DFT results

crystal; system; method; remark; result
RuH(PF2)2(PF3) adsorbate on Ru(0001); -; rev-vdW-DF2; -; "net atoms-in-molecules (AIM) charge of the adsorbate -0.47 e; work-function difference between the surface with and without the adsorbate, one adsorbate per 1.59 nm² 0.52 eV; top harmonic vibrational frequency of the adsorbed species 1077 cm^-1"
SiF2 on O-precovered Mo(110) (10.7 O/nm²); in-plane cell area 1.12 nm²; rev-vdW-DF2; "the layer rearranges into a higher form than its reference, and a lower one may exist; the layer has a lower arrangement that the search missed"; "net atoms-in-molecules (AIM) charge of the adsorbate -0.28 e; adsorbate-induced work function change 0.38 eV; top harmonic vibrational frequency of the adsorbed species 881 cm^-1"
Mo(CO)6/cubic TaN(100) adsorption system (bare surface, distorted); molecular adsorption, coverage 0.65 nm⁻²; r2SCAN+rVV10; "a lower magnetic state wasn't used; the thin slab distorts; the surface is metastable, as it has a lower form"; "net QTAIM charge of the adsorbate -2.55 e; work function shift upon adsorption 0.94 eV"
CH3C(C)NC adsorbed on Al/Co-terminated CoAl(110); -; rev-vdW-DF2; the program warned about an electronic state; "net atoms-in-molecules (AIM) charge of the adsorbate -1.68 e; work-function difference between the surface with and without the adsorbate, one adsorbate per 0.91 nm² -0.19 eV; top harmonic vibrational frequency of the adsorbed species 3039 cm^-1"
Ni(EtCp)2 adsorbed on hydroxylated α-Al2O3(0001), with 15.3 bridging OH per nm²; molecular adsorption, coverage 0.73 nm⁻²; r2SCAN+rVV10; -; "net QTAIM charge of the adsorbate -0.01 e; ΔE_vac on adsorption 0.12 eV; unsigned net spin moment of the adsorbate by Hirshfeld population analysis 2.01 Bohr magnetons"
SiHF2 on tetragonal WSi2(112) with Si termination; -; rev-vdW-DF2; -; "net atoms-in-molecules (AIM) charge of the adsorbate -0.11 e; work-function difference between the surface with and without the adsorbate, one adsorbate per 1.24 nm² 0.32 eV; top harmonic vibrational frequency of the adsorbed species 2149 cm^-1"
CH2CH adspecies on the Al termination of CuAl2(001) (theta phase); -; rev-vdW-DF2; -; "net atoms-in-molecules (AIM) charge of the adsorbate -2.01 e; work-function difference between the surface with and without the adsorbate, one adsorbate per 1.46 nm² 0.07 eV; top harmonic vibrational frequency of the adsorbed species 2925 cm^-1"
HCHO adsorbed on the clean m-HfO2(-111) surface; molecular adsorption, coverage 0.76 nm⁻²; r2SCAN+rVV10; a bond of the surface opens; "net QTAIM charge of the adsorbate -0.11 e; ΔE_vac on adsorption -0.06 eV"
AlMe2(OiPr) adsorbed on hydroxylated hexagonal La2O3(0001), with 10.0 OH per nm²; molecular adsorption, coverage 0.83 nm⁻²; r2SCAN+rVV10; "one of several forms of this termination; the surface is metastable, as it has a lower form"; "net QTAIM charge of the adsorbate -0.01 e; ΔE_vac on adsorption 0.58 eV"
CoCp2 adsorbed on bare AlN(10-10); molecular adsorption, coverage 1.08 nm⁻²; r2SCAN+rVV10; "partly dissociated, with a bond stretched by over 18%; a dense layer's value rather than a lone molecule's; at best metastable, as a reacted form is lower in r2SCAN+rVV10"; "net QTAIM charge of the adsorbate -0.55 e; ΔE_vac on adsorption -0.81 eV; unsigned net spin moment of the adsorbate by Hirshfeld population analysis 1.06 Bohr magnetons"
Ti(CH3CH(CH3)O)3(CH3C(CH3)O) adsorbed on N/Ti-terminated TiN(100); -; rev-vdW-DF2; -; "net atoms-in-molecules (AIM) charge of the adsorbate -1.02 e; work-function difference between the surface with and without the adsorbate, one adsorbate per 1.34 nm² -0.06 eV; top harmonic vibrational frequency of the adsorbed species 3075 cm^-1"
adsorbed HfCl4 on an unsupported MoS2 monolayer; molecular adsorption, coverage 0.72 nm⁻²; r2SCAN+rVV10; -; "net QTAIM charge of the adsorbate -0.01 e; ΔE_vac on adsorption 0.04 eV"
H2O on a fluorinated β-Ga2O3(010) slab with 2.9 terminal and 8.7 bridging F per square nanometre; molecular adsorption, coverage 0.73 nm⁻²; r2SCAN+rVV10; the surface is metastable, as it has a lower form; "net QTAIM charge of the adsorbate 0.11 e; ΔE_vac on adsorption -0.40 eV"
HF adsorbate on the clean (111) surface of nickel; molecular adsorption, coverage 1.20 nm⁻²; r2SCAN+rVV10; -; "net QTAIM charge of the adsorbate -0.05 e; work function shift upon adsorption -0.03 eV; unsigned net spin moment of the adsorbate by Hirshfeld population analysis 0.01 Bohr magnetons"
CH3 adsorbed on OH-terminated amorphous SiO2 (4.1 OH nm⁻²); molecular adsorption, coverage 0.69 nm⁻²; r2SCAN+rVV10; "one small patch, and a learned potential made the glass; the surface is metastable, as it has a lower form"; "net QTAIM charge of the adsorbate 0.01 e; ΔE_vac on adsorption 0.00 eV; unsigned net spin moment of the adsorbate by Hirshfeld population analysis 0.95 Bohr magnetons"
TiCl4 adsorbed on GaAs(110), with one OH on each top Ga and one H on each top As; coverage 0.74 per nm², intact; r2SCAN+rVV10; "the surface is metastable, as it has a lower form; at best metastable, as a reacted form is lower in r2SCAN+rVV10"; "net QTAIM charge of the adsorbate -0.13 e; ΔE_vac on adsorption 0.71 eV"
SiCl adsorbed on Si-terminated TiSi(210) (axes b < c < a); -; rev-vdW-DF2; -; "net atoms-in-molecules (AIM) charge of the adsorbate -0.45 e; work-function difference between the surface with and without the adsorbate, one adsorbate per 0.97 nm² 0.13 eV; top harmonic vibrational frequency of the adsorbed species 334 cm^-1"
chain-C6 adsorbed on Si-terminated CoSi2(111); chain-C6: a chain of bare carbon atoms; rev-vdW-DF2; the surface itself rearranges; "net atoms-in-molecules (AIM) charge of the adsorbate -5.25 e; work-function difference between the surface with and without the adsorbate, one adsorbate per 1.12 nm² -0.16 eV; top harmonic vibrational frequency of the adsorbed species 1297 cm^-1"
SiHMe3 adsorbed on bare anatase TiO2(101); coverage 0.86 per nm², intact; r2SCAN+rVV10; -; "net QTAIM charge of the adsorbate 0.06 e; ΔE_vac on adsorption -0.61 eV"
CH3CH2CHC adsorbed on Rh(111); -; rev-vdW-DF2; -; "net atoms-in-molecules (AIM) charge of the adsorbate -0.26 e; work-function difference between the surface with and without the adsorbate, one adsorbate per 1.01 nm² -0.59 eV; top harmonic vibrational frequency of the adsorbed species 3017 cm^-1"
OH on a single free h-BN sheet; molecular adsorption, coverage 0.74 nm⁻²; r2SCAN+rVV10; -; "net QTAIM charge of the adsorbate -0.55 e; ΔE_vac on adsorption 0.02 eV; unsigned net spin moment of the adsorbate by Hirshfeld population analysis 0.33 Bohr magnetons"
MoON/β-Mo2N(001) (mixed Mo/N termination); -; rev-vdW-DF2; -; "net atoms-in-molecules (AIM) charge of the adsorbate -1.07 e; work-function difference between the surface with and without the adsorbate, one adsorbate per 1.08 nm² 0.13 eV; top harmonic vibrational frequency of the adsorbed species 759 cm^-1"
SiHMe3 adsorbed on Si0.5Ge0.5(100)-(2×1), with one Cl on each dimer atom; molecular adsorption, coverage 0.82 nm⁻²; r2SCAN+rVV10; one random arrangement of the alloy; "net QTAIM charge of the adsorbate 0.01 e; ΔE_vac on adsorption 0.15 eV"
SiCl4 adsorbate on a GaN(10-10) slab whose top Ga each carry one F and whose top N each carry one H; molecular adsorption, coverage 1.01 nm⁻²; r2SCAN+rVV10; at best metastable, as a reacted form is lower in r2SCAN+rVV10; "net QTAIM charge of the adsorbate 0.03 e; ΔE_vac on adsorption -0.35 eV"